Computed values

In2AlAs3 (space group Cc), interstitial H
functional: the study of a defect (r2SCAN+rVV10, against HSE06's band edges)
defect formation enthalpy at mid-gap E_F under the growth conditions most favourable to the defect: 1.76 eV

SrCa2Sn3Te6 (space group P-3m1), interstitial H
functional: the study of a defect (r2SCAN, against HSE06's band edges)
defect formation enthalpy at mid-gap E_F under the growth conditions most favourable to the defect: 1.41 eV

Ag2MgSnSe4 (space group I-42m), interstitial H
functional: the study of a defect (r2SCAN+rVV10, against HSE06's band edges)
defect formation enthalpy at mid-gap E_F under the growth conditions most favourable to the defect: 1.28 eV

Al2GeSe (space group No. 33), cadmium substitutional on aluminum
functional: the study of a defect (r2SCAN, against HSE06's band edges, with one trapped carrier's self-interaction removed)
defect formation enthalpy at mid-gap E_F under the growth conditions most favourable to the defect: 0.68 eV

B2F4 (space group P21/c), interstitial H
functional: the study of a defect (r2SCAN+rVV10, against HSE06's band edges)
defect formation enthalpy at mid-gap E_F under the growth conditions most favourable to the defect: 1.94 eV

ZnP2I (space group P21/c), Si on P's site
functional: the study of a defect (r2SCAN+rVV10, against HSE06's band edges, with one trapped carrier's self-interaction removed)
defect formation enthalpy at mid-gap E_F under the growth conditions most favourable to the defect: 0.90 eV

Ca3Ge7Si5O27 (space group P1), Cr on Ge's site
functional: the study of a defect (r2SCAN, against HSE06's band edges)
defect formation enthalpy at mid-gap E_F under the growth conditions most favourable to the defect: 0.45 eV

Be3HgTe4 (space group No. 215), hydrogen interstitial
functional: the study of a defect (r2SCAN+rVV10, against HSE06's band edges)
defect formation enthalpy at mid-gap E_F under the growth conditions most favourable to the defect: 1.76 eV

X1-thulium oxyorthosilicate, helium interstitial
functional: the study of a defect (r2SCAN, against HSE06's band edges)
defect formation enthalpy at mid-gap E_F under the growth conditions most favourable to the defect: 1.16 eV
energy to form the interstitial from its elemental reservoir at a mid-gap Fermi level: 1.16 eV

AlKSi3CS6 (space group No. 160), boron substitutional on carbon
functional: the study of a defect (r2SCAN+rVV10, against HSE06's band edges, with one trapped carrier's self-interaction removed)
defect formation enthalpy at mid-gap E_F under the growth conditions most favourable to the defect: -0.10 eV

magnesium germanium phosphide (space group No. 29), lithium substitutional on magnesium
functional: the study of a defect (r2SCAN, against HSE06's band edges, with one trapped carrier's self-interaction removed)
defect formation enthalpy at mid-gap E_F under the growth conditions most favourable to the defect: 0.70 eV

VBiSr2O6 (space group No. 36), hydrogen interstitial
functional: the study of a defect (r2SCAN, against HSE06's band edges)
defect formation enthalpy at mid-gap E_F under the growth conditions most favourable to the defect: 1.34 eV